Calculated properties

With r2SCAN+rVV10, we obtain for one N2 molecule in glassy InGaZnO$_4$ (at one cell's bottleneck, in a ring of 4 Ga, 1 In, 1 Zn and 6 O atoms, centred 1.24 Å from the nearest atom of the undisturbed glass, closest contact N to O 2.04 Å) (remark: a learned potential made the glass; bonds of the glass change; a lower path may be missing) a hop length d over the migration barrier of 1.9 Å, a maximum host-atom displacement between the endpoints of the migration step of 1.8 Å, a diffusion barrier of that individual hop from its less stable site, with coarser settings of 1.16 eV and a saddle-point energy of that single hop relative to its lower-energy endpoint (lower-precision settings) of 1.49 eV.
With ωB97M-V/C-PCM//B3LYP-D4 with no outer waters, we obtain for the reaction [Ce(C$_2$O$_4$)(H$_2$O)$_7$]⁺ + C$_2$O$_4$²⁻ ⇌ [Ce(C$_2$O$_4$)$_2$(H$_2$O)$_4$]⁻ + 3 H$_2$O in aqueous solution (ligand, in any protonation state: oxalate) (remark: the same calculation in ωB97M-V/SMD missed its lab check) a log K for binding at 25 °C of 15.7.
With DFT (r2SCAN), we obtain for P on the In site neighboring P on the In site (PIn–PIn) in zincblende InP (charge -2, C1 symmetry, local vibrational mode: the 6th highest of 10 found about its light atoms, mostly of atoms other than the defect's P and P, in a phonon gap) (remark: further local modes may be missing) an E$_{kin}$(atom)/E$_{kin}$(mode) for one P at 2.23 Å from the defect P of 0.31, a fractional contribution to the mode kinetic energy from a P atom in the neighbourhood of the defect of 0.23, an E$_{kin}$(atom)/E$_{kin}$(mode) for one P at 2.22 Å from the defect P of 0.08 and an E$_{kin}$(atom)/E$_{kin}$(mode) for one P at 2.25 Å from the defect P of 0.05.
Calculations on a Ga atom (neighbours O at 1.79, 1.88 and 1.88 Å; H at 1.62 Å; nearest metal Ga at 3.09 Å; 1.62 Å from the defect) at an O vacancy holding one H (charge +1; as H on metal; the missing O was bonded to 3 Ga; nearest metals Ga at 1.9 Å, Ga at 2.0 Å, Ga at 2.4 Å, Ga at 2.8 Å and Ga at 3.6 Å) in amorphous Ga2O3 with LAK on r2SCAN geometries (remark: such values missed their lab check; a learned potential made the glass; the sign means little, as η is near 1) yield a ⁷¹Ga quadrupole coupling constant (C_Q) of 17.4 MHz and an electric-field-gradient (EFG) asymmetry η of 0.88.
With PBEsol on HSE06 geometries, we obtain for Mg incorporated on the Ti sublattice neighboring N incorporated on the O sublattice (MgTi–NO) in anatase TiO$_2$ (charge 0, spin 1/2, about Cs symmetry, nucleus: Mg with 5 O at 1.95 to 2.09 Å, part of the defect, 2.71 Å from the atom with the most spin) (remark: the isotropic part lacks core polarization) a ²⁵Mg isotropic hyperfine coupling constant of 0.10 MHz and an axial component b of the ²⁵Mg hyperfine tensor (A$_∥$ = A$_{iso}$ + 2b) of -0.15 MHz.
With DFT (r2SCAN), we obtain for N on C's site next to O on C's site in 4H-SiC (P63mc) (4H polytype, charge -1, on the C site with 4 Si at 1.89 Å and the C site with 4 Si at 1.88 to 1.90 Å) a Bader partial charge q on one carbon atom lying 4.1 Å from the defect center of -2.73 e, a Bader partial charge q on one carbon atom lying 4.2 Å from the defect center of -2.73 e, a Bader partial charge q on one carbon atom lying 4.3 Å from the defect center of -2.77 e, a Bader partial charge q on one silicon atom lying 4.3 Å from the defect center of 2.75 e and a Bader partial charge q on one carbon atom lying 4.6 Å from the defect center of -2.75 e.
With RPBE on rescaled r2SCAN geometries, we obtain for a free-standing 1.1 nm thick (100) film of AuAl2 (Fm-3m) (7 atomic layers, both faces Al-terminated, 300 K, current along [011]) (remark: not checked against measurements) a ballistic conductance normalised to width of 10.7 G₀/nm, a ballistic conductance normalised to cross-sectional area of 0.743 ×10¹⁵ S/m², a ballistic conductance per unit area relative to bulk of 1.06 and a conductivity relative to bulk at the same constant relaxation time of 0.909.
Calculations on the gas-phase abstraction Ru(cod)(CO)3 + H → Ru(cyclo[CH2CH2CHCHCH2CHCHCH])(CO)3 + H2 (cod: 1,5-cyclooctadiene) with PBE0-D3(BJ)//ωB97X-D3(BJ) (remark: the same calculation in ωB97M-V missed its lab check on activation energies) yield an activation enthalpy at 298 K relative to the separated reactants on the doublet surface of -1.8 kJ mol⁻¹.
Calculations on interstitial H in zinc-blende InAs (F-43m) (charge +1) with r2SCAN + T-matrix (remark: not checked against measurements; the defect's scattering is probably a little low; a charged defect's resonance can depend on the cell's size; the host's gap nearly or wholly closes in this functional; rough, as an atom is too loosely held to be harmonic) yield a minimum resonant phonon-scattering frequency, sharp or broad, from the phase shifts δ(ω) of 2.4 THz.
Calculations on one H atom on free-standing graphene with a divacancy whose 4 rim atoms are replaced by N with r2SCAN+rVV10 (remark: not checked against measurements; roughly relaxed, and needn't be a minimum or a saddle) yield an energy relative to the free atom held at the neck of the widest channel of -2.48 eV.
With DFT (r2SCAN), we obtain for an O atom (bonded to 2 In and 2 Zn at 2.00 to 2.13 Å) in a-In-Zn-O (cation ratio In:Zn = 2:1) (defect-free, quenched sample 8) (remark: such values missed their lab check; a learned potential made the glass) a ¹⁷O quadrupole coupling constant (C_Q) of -2.62 MHz and an electric-field-gradient (EFG) asymmetry η of 0.64.
With HSE06-D3(BJ)//r2SCAN+rVV10, we obtain for the reaction Al* + 3 F* + 3 H2O(g) → Al vacancy + Al(OH)3(g) + 3 HF(g) at a top Al atom (originally bonded to 6 F) on α-AlF$_3$(01$\bar{1}$2), six-coordinated site (1.92 nm² cell) (remark: r2SCAN+rVV10 missed its lab check on which materials etch) a net reaction energy per atom removed of 6.68 eV.
Calculations on a Ga atom (bonded to 4 O; 3.13 Å from the defect) at an O vacancy holding one H (charge +1; as H on metal; the missing O was bonded to 1 In, 2 Ga and 1 Zn; nearest metals Ga at 1.8 Å, Zn at 2.2 Å, In at 2.4 Å, Ga at 3.1 Å and Zn at 3.5 Å) in amorphous mixed oxide of indium, gallium and zinc in the atomic proportions 2:3:1 with HSE06 on r2SCAN geometries (remark: such values missed their lab check; a learned potential made the glass; includes a lasting rearrangement of the glass) yield a ⁷¹Ga quadrupole coupling constant (C_Q) of -24.9 MHz.
Calculations on Sc on Hf's site next to Ti on Hf's site in HfO2 (Pca21) (charge 0, spin 1/2, about C1 symmetry, nucleus: Ti with 7 O at 1.98 to 2.28 Å, part of the defect, 2.03 Å from the atom with the most spin) with PBEsol on HSE06 geometries (remark: transition-metal guests' couplings missed their lab check; a lower, rearranged state exists; the electron may be partly the host's own; the orbital term is left out, and may be large) yield an axial component of the ⁴⁷Ti hyperfine tensor, (A∥ − a$_{iso}$)/2 of -0.16 MHz.
With a mean-field microkinetic model on optB88-vdW//rev-vdW-DF2 (worse than guessing on published processes), we obtain for thermal ALD of TiSi2 on Si/Ti-terminated C54-TiSi2(131) (axes a < b < c) from Ti(N(CH3)2)2Cl2, then Si2H6 (doses: 10 Pa for 2 s then 100 Pa for 10 s, with 5 s purges) (remark: this model missed its lab check; growth from the precursor alone may be false; the model has no sink for the precursor's carbon, so any that stays limits growth; saturation is unsure, as dense layers rebuild the surface; no growth of TiSi2, with solid C favoured; that may be false, as this functional puts deposition too far uphill) a net number of Si atoms deposited per unit area per cycle at 300 °C of 0.025 atoms/nm² and a net number of Ti atoms deposited per unit area per cycle at 300 °C of 0.012 atoms/nm².
Calculations on Si on C's site next to a vacancy of C in C (Fd-3m) (net spin 1 μB at charge -1 and 0 μB at charge -2) with DFT (r2SCAN) (remark: such energies were too low in their lab check) yield a vertical emission energy for radiative capture of an electron by the defect in charge state -1 of 2.40 eV, an E$_{opt}$ (vertical), electron photoionization to the conduction band from charge -2 of 2.49 eV, an E$_{em}$ for hole capture at q = -2 (vertical, if radiative) of 1.87 eV and an E$_{opt}$ (vertical), hole photoionization to the valence band from charge -1 of 1.96 eV.
Calculations on N$_2$H$_4$* decomposition to 2 NH$_2$* on the acetylacetonate-covered Ru(10$\bar{1}$5) surface (1.8 ligands/nm²) (1.69 nm² cell, acac: acetylacetonate) with optB88-vdW//rev-vdW-DF2 (remark: the same calculation in rev-vdW-DF2 missed its lab check on clean surfaces' barriers; any barrier to entering the layer is left out) yield an E$_{TS}$ relative to the gas-phase reactant of -2.07 eV.
Calculations on Si incorporated on the Al sublattice neighboring interstitial O (Si$_{Al}$–O$_{i}$) in alpha-Al$_2$O$_3$ (R$\bar{3}$c, No. 167) (charge -3, atom: Si with 4 O at 1.72 to 1.89 Å, part of the defect) with r2SCAN ΔSCF (remark: such values missed their lab check; the frozen core may make Si's shifts 10 to 20% too large) yield a Si 2p binding energy minus that of silicon substituting for aluminum in charge state +1 of -4.54 eV, an initial-state contribution to the Si 2p core-level shift relative to substitutional Si on the Al site in charge state +1 of -4.31 eV and a Si 2p XPS shift due to final-state effects (referenced to silicon substituting for aluminum in the +1 charge state) of -0.23 eV.
With DFT (PBEsol), we obtain for the band of the rock of CH3 bonded to N (the 3rd highest in wavenumber of 3 such; one mode per cell) at the reacting site after the step Hf(NMe2)4 → Hf(NMe2)3* + NMe2* on clean GaN(10$\bar{1}$0) (1.0 nm² cell) (remark: not checked against measurements; the product may have lower forms; rough, from few k-points) an in-plane IR intensity per cell (x + y) of 1.3 km/mol.
With HSE06 on r2SCAN geometries, we obtain for an extra Rh atom in amorphous SiO2 of ordinary density, built by bond switching (charge 0, mean over cells) (remark: not checked against measurements; the glass is a bond-switching model) a migration barrier over 10 Å from the lowest-energy site of 1.12 eV.
Calculations on the polar orthorhombic Pca2_1 phase of HfO$_2$ with 12.5% of its cations replaced by La plane by plane in adjacent planes normal to its a axis and 3.12% of its O sites vacant for charge compensation (stress-free, Hf28La4O62 cell) with r2SCAN+rVV10 yield a volume per cation site of 34.51 Å³ and an average polar anion displacement relative to the fluorite structure of 0.236 Å.
Calculations on the reaction Al(acac)(CH3)* → Al(acac)* + CH3* on Al/Cu-terminated η2-CuAl(001) (axes b < c < a) (acac: acetylacetonate) with r2SCAN+rVV10//rev-vdW-DF2 (remark: the same calculation in rev-vdW-DF2 missed its lab check; the barrier may be too low, as DFT didn't follow the whole path; a much lower path may exist) yield an energy barrier for the surface reaction from the adsorbed initial state of 1.84 eV.
With DFT (PBEsol), we obtain for the band of the bend of OH bonded to Si (mixed with the motion of the slab's own bonds; the higher in wavenumber of 2 such; one mode per cell) at the reacting site before the step O-H* + SiMe3Cl → O-SiMe2Cl* + CH4 on a-SiO$_2$ (4.1 OH/nm²) (1.5 nm² cell) (remark: not checked against measurements; one small patch, and a learned potential made the glass; less sure, as it couples to atoms that were held; rough, from few k-points) an in-plane IR intensity per cell (x + y) of 280 km/mol.
With DFT (r2SCAN), we obtain for Mo diffusion by exchange with a vacancy in Pd$_2$Si (P$\bar{6}$2m, No. 189) (on Pd's site, paired with a vacancy of Pd) (remark: this method missed its lab check) an activation energy for diffusion with a frozen-in vacancy concentration of 1.34 eV.